Crystal & Space group & Method & Magnetization M [Bohr magnetons per atom] \\
\hline
trigonal K$_{4}$O$_{4}$TeW & P3m1 & r²SCAN+rVV10 & 0.0 \\
tetragonal As$_{2}$Mg$_{4}$O$_{9}$ & P$\bar{4}$m2 & PBE & 0.0 \\
K2LiAlF6 & P-3m1 & r2SCAN & 0.0 \\
orthorhombic H$_{6}$IPSi & Cmc2$_{1}$ & r²SCAN+D4 & 0.0 \\
tetragonal AsLi$_{7}$Se$_{2}$ & I4/mmm & r²SCAN+rVV10 & 0.0 \\
orthorhombic Al$_{4}$Cd$_{2}$Nb$_{3}$Zr$_{5}$ & Pmm2 & r2SCAN & 0.0 \\
YZnPO & R-3m & r²SCAN+rVV10 & 0.0 \\
orthorhombic F$_{7}$LuTlY & Cmcm & r2SCAN & 0.0 \\
rhombohedral GaO$_{6}$SbSr$_{2}$ & R$\bar{3}$ & r2SCAN & 0.0 \\
orthorhombic MgSnSr & Pnma & HSE06 & 0.0 \\
β-Ag2Te & P21/c & PBE & 0.0 \\
monoclinic IrMnNa$_{2}$O$_{6}$ & P2$_{1}$/c & r2SCAN & 0.0 \\
rhombohedral RbSe$_{2}$Ti & R$\bar{3}$m & r2SCAN & 0.0 \\
monoclinic NiSc$_{2}$Si$_{2}$ & C2/m & r2SCAN & 0.1 \\
NaLi(BF4)2 & I-4 & r2SCAN & 0.0 \\
tetragonal BaMo$_{2}$O$_{7}$ & I4/mmm & r²SCAN+rVV10 & 0.0 \\
cubic F$_{6}$RbSb & Fm$\bar{3}$m & r2SCAN & 0.0 \\
LiCu3Si & Fm-3m & r2SCAN & 0.0 \\
LuY2H4 & R-3m & r2SCAN & 0.1 \\
LiBeF3 & C2/c & r²SCAN0 & 0.0 \\
Zr6Be7B16 & R-3m & r2SCAN & 0.0 \\
BaAu2Te2 & Pnma & r²SCAN+rVV10 & 0.0 \\
CsAgF5 & P21 & r²SCAN+rVV10 & 0.0 \\
LiTl2AlCl6 & Fm-3m & r²SCAN+rVV10 & 0.0 \\